Calculated properties

Compound, Symmetry, Theory, Mean atomic volume [Å^3/atom]
trigonal Be2Hg4Se5Te, P3m1, PET-OMAD-S (machine-learned potential), 25
trigonal YTlPbI6, P312, BLYP, 52